Computed values

Compound, Space group, System, Method, D(E) averaged from about 0.4 eV below to about 0.4 eV above EF [states/eV per atom]
Cr3Si, Pm-3n, "As substituting for Si, 1 in 8", DFT-PBEsol, 0.693
Ti2GaC MAX phase, P63/mmc, "neutral antisite Ti on the Ga sublattice, 32-atom simulation cell", vdW-DF-cx, 0.494